DFT results

lone In adatom at a step of Pt(100) whose edge runs along a close-packed row / transition-state theory on PBEsol with r²SCAN+rVV10's prefactor (remark: the same calculation in r2SCAN+rVV10 missed its lab check on barriers) / rate per path of hopping along the step's foot (25 °C): 260000 s⁻¹ / rate per path of hopping along the step's foot (100 °C): 7e+06 s⁻¹ / rate per path of hopping along the step's foot (250 °C): 2.9e+08 s⁻¹ / rate per path of hopping along the step's foot (400 °C): 2.3e+09 s⁻¹